Calculated properties

r2SCAN run on CaCd on a HfO2 substrate (remark: a learned potential made the glass; this method failed a lab check: effective work function on HfO₂) finished: effective metal work function = 3.27 eV
r2SCAN run on Sr on amorphous Al2O3 (remark: a learned potential made the glass; this method failed a lab check: effective work function on HfO₂) finished: effective metal work function = 3.34 eV
r2SCAN run on WZr on an Al2O3 substrate (remark: a learned potential made the glass; this method failed a lab check: effective work function on HfO₂) finished: effective metal work function = 3.71 eV
r2SCAN run on AuCu on a ZrO2 substrate (remark: a learned potential made the glass; this method failed a lab check: effective work function on HfO₂) finished: effective metal work function = 4.44 eV
r2SCAN run on BiPt on a SiO2 substrate (remark: a learned potential made the glass) finished: effective metal work function = 3.89 eV, vacuum work function of the separated metal slab = 3.87 eV, unrelaxed work of adhesion = 0.033 J/m^2
r2SCAN run on Ta3Y on an Al2O3 substrate (remark: a learned potential made the glass; this method failed a lab check: effective work function on HfO₂) finished: effective metal work function = 3.43 eV
r2SCAN run on BiRe on a ZrO2 substrate (remark: a learned potential made the glass; this method failed a lab check: effective work function on HfO₂) finished: effective metal work function = 4.29 eV
r2SCAN run on Al3Mo on amorphous Al2O3 (remark: a learned potential made the glass; this method failed a lab check: effective work function on HfO₂) finished: effective metal work function = 3.94 eV
r2SCAN run on Tc3Ag on amorphous Al2O3 (remark: a learned potential made the glass; this method failed a lab check: effective work function on HfO₂) finished: effective metal work function = 4.06 eV
r2SCAN run on AlPt on an Al2O3 substrate (remark: a learned potential made the glass; this method failed a lab check: effective work function on HfO₂) finished: effective metal work function = 4.29 eV
r2SCAN run on LuMo on a ZrO2 substrate (remark: a learned potential made the glass; this method failed a lab check: effective work function on HfO₂) finished: effective metal work function = 3.56 eV
r2SCAN run on Pt3Fe on a SiO2 substrate (remark: a learned potential made the glass) finished: effective metal work function = 5.11 eV, vacuum work function of the separated metal slab = 5.38 eV, unrelaxed work of adhesion = 0.359 J/m^2
r2SCAN run on Ti3Al on amorphous HfO2 (remark: a learned potential made the glass; this method failed a lab check: effective work function on HfO₂) finished: effective metal work function = 3.52 eV
r2SCAN run on Rh3Au on a SiO2 substrate (remark: a learned potential made the glass) finished: effective metal work function = 4.77 eV, vacuum work function of the separated metal slab = 5.03 eV, unrelaxed work of adhesion = 0.195 J/m^2
r2SCAN run on Hf3Pt on amorphous SiO2 (remark: a learned potential made the glass) finished: effective metal work function = 3.70 eV, vacuum work function of the separated metal slab = 3.53 eV, unrelaxed work of adhesion = 2.97 J/m^2
r2SCAN run on Ti3Ga on a ZrO2 substrate (remark: a learned potential made the glass; this method failed a lab check: effective work function on HfO₂) finished: effective metal work function = 3.77 eV